Calculated properties

compound; symmetry; case; theory; theoretical band gap [eV]
Fe3Pt4Ni5; Amm2, no. 38; ε_biax = +4.5% in the (010) plane, all other strains zero; PBEsol; 0.00